Computed values

Formula & Symmetry & System & Theory & Remark & Result \\
\hline
GaInN$_{3}$Sc & P3m1 & - & DFT (r2SCAN) & - & reciprocal of the direction-averaged inverse hole effective mass 0.655 mₑ \\
Al$_{2}$Zr$_{5}$ & C2/m & at 6 GPa & DFT (r2SCAN) & - & electronic DOS in a window of about ±0.2 eV centered on the Fermi energy 0.833 states/eV per atom \\
Zr2SeS & Imma & - & DFT-PBEsol & without LO-TO splitting & highest phonon wavenumber at q = 0 (without LO–TO splitting) 294 cm^-1 \\
Mo$_{2}$Ti$_{3}$ & I4/mmm & - & DFT (r2SCAN) & - & electronic DOS in a window of about ±0.2 eV centered on the Fermi energy 1.490 states/eV per atom; ħω_p (directional average) 5.487 eV; basal-plane Drude plasma energy ħω_p 5.675 eV; ω$_{p}$ ∥ c 5.090 eV; product of resistivity and electron mean free path, averaged over directions 6.030 10⁻¹⁶ Ω m²; in-plane ρλ product 5.315 10⁻¹⁶ Ω m² \\
Ge$_{5}$S$_{5}$SnTe & P3m1 & -1.2% (0001) biaxial strain & r2SCAN+rVV10 & doubtful: it relaxed to a cell whose proportions differ from the given one's by over 8% & calculated VBM–CBM gap 0.00 eV \\
Al$_{3}$C$_{2}$Hf$_{6}$N & C2/m & - & PET-OMat-S (machine-learned potential) & - & atomic volume 16.4 Å³ per atom \\
B$_{3}$InSb$_{4}$ & P$\bar{4}$m2 & - & TASK & - & calculated VBM–CBM gap 0.00 eV \\
CuPd$_{5}$Ti$_{2}$ & I4/mmm & -3.6% (001) biaxial strain & DFT (r2SCAN) & - & spin polarization near the Fermi level 80.39 %; maximum local spin moment 0.525 Bohr magnetons; ΔE vs. the undeformed cell 32.41 meV per atom; average in-plane stress (tensile positive) -10.84 GPa \\